{"compound": "Y2MgZrO6", "space_group": "P21/c, No. 14", "system": "at the lattice parameters of Y2CdZrO6", "method": "GGA-PBE", "mean electron mass [electron masses]": 1.20}